DFT results

crystal, system, functional, remark, result
"Ge-doped ZnO (P63mc, 2.08% of Zn sites substituted, 8.8×10²⁰ cm⁻³)", "periodic array of neutral dopants, at the undoped r2SCAN lattice, no spin-orbit coupling", HSE06 on r²SCAN geometries, this method missed its lab check, calculated Eg(charged) − Eg(neutral) for the undoped host with as many extra electrons in jellium -0.192 eV; blue shift of the absorption edge of the undoped host at the same electron concentration in jellium 1.503 eV; electron optical mass in the jellium-doped pure host at equal carrier density 0.479 m_e; unscreened free-carrier plasma energy of the undoped crystal with as many electrons and a uniform neutralising background 2.25 eV
Te-substituted 3C-SiC (F-43m) at a doping level of 3.0×10²¹ atoms/cm³ (6.25% of C lattice positions), "periodic array of neutral dopants, at the undoped r2SCAN lattice, no spin-orbit coupling", HSE06 on r²SCAN geometries, this method missed its lab check, calculated Eg(charged) − Eg(neutral) for the undoped host with as many extra electrons in jellium -0.203 eV; electron optical mass in the jellium-doped pure host at equal carrier density 0.434 m_e; unscreened free-carrier plasma energy of the undoped crystal with as many electrons and a uniform neutralising background 4.38 eV
Ga-substituted 3C-SiC (F-43m) at a doping level of 1.5×10²¹ atoms/cm³ (3.12% of Si lattice positions), "periodic array of neutral dopants, at the undoped r2SCAN lattice, no spin-orbit coupling", HSE06 on r²SCAN geometries, this method missed its lab check, calculated band-gap change ΔEg for jellium hole doping of the pure host to the same carrier concentration -0.004 eV; optical mass of the pristine host at the same hole density with compensating jellium 0.679 m_e; unscreened plasma energy of the pristine host with as many holes and a uniform compensating background charge 1.75 eV
SnO₂ (P42/mnm) at a substitutional Sb doping level of 8.6×10²⁰/cm³ (3.12% of Sn positions), "periodic array of neutral dopants, at the undoped r2SCAN lattice, no spin-orbit coupling", TASK on r²SCAN geometries, the same calculation in HSE06 missed its lab check, calculated Eg(charged) − Eg(neutral) for the undoped host with as many extra electrons in jellium -0.013 eV; blue shift of the absorption edge of the undoped host at the same electron concentration in jellium 1.193 eV; electron optical mass in the jellium-doped pure host at equal carrier density 0.387 m_e; unscreened free-carrier plasma energy of the undoped crystal with as many electrons and a uniform neutralising background 1.75 eV
SiGe (F-43m) with Bi on 3.12% of the Ge sites (7.3×10²⁰ cm⁻³), "ordered alloy, periodic array of neutral dopants, at the undoped r2SCAN lattice, no spin-orbit coupling", TASK on r²SCAN geometries, the same calculation in HSE06 missed its lab check, calculated Eg(charged) − Eg(neutral) for the undoped host with as many extra electrons in jellium -0.025 eV; electron optical mass in the jellium-doped pure host at equal carrier density 0.352 m_e; unscreened free-carrier plasma energy of the undoped crystal with as many electrons and a uniform neutralising background 1.69 eV
"Ga-doped ZnO (P63mc, 1.39% of Zn sites substituted, 5.9×10²⁰ cm⁻³)", "periodic array of neutral dopants, at the undoped r2SCAN lattice, no spin-orbit coupling", LAK on r²SCAN geometries, the same calculation in HSE06 missed its lab check, calculated Eg(charged) − Eg(neutral) for the undoped host with as many extra electrons in jellium -0.004 eV; blue shift of the absorption edge of the undoped host at the same electron concentration in jellium 0.920 eV; electron optical mass in the jellium-doped pure host at equal carrier density 0.398 m_e; unscreened free-carrier plasma energy of the undoped crystal with as many electrons and a uniform neutralising background 1.43 eV
"WS₂ (2H polytype, P63/mmc) containing 7.7×10²⁰ P atoms per cm³ on 2.08% of its S lattice sites", "bulk layered crystal, periodic array of neutral dopants, at the undoped r2SCAN+rVV10 lattice, no spin-orbit coupling", LAK on r²SCAN+rVV10 geometries, the same calculation in HSE06 missed its lab check, calculated band-gap change ΔEg for jellium hole doping of the pure host to the same carrier concentration 0.003 eV; optical mass of the pristine host at the same hole density with compensating jellium 0.777 m_e; unscreened plasma energy of the pristine host with as many holes and a uniform compensating background charge 1.17 eV
"In-substituted SiGe (F-43m, 3.7% In occupancy on the Ge site, 8.7×10²⁰ cm⁻³)", "ordered alloy, periodic array of neutral dopants, at the undoped r2SCAN lattice, no spin-orbit coupling", LAK on r²SCAN geometries, the same calculation in HSE06 missed its lab check, calculated band-gap change ΔEg for jellium hole doping of the pure host to the same carrier concentration 0.018 eV; optical mass of the pristine host at the same hole density with compensating jellium 0.343 m_e; unscreened plasma energy of the pristine host with as many holes and a uniform compensating background charge 1.87 eV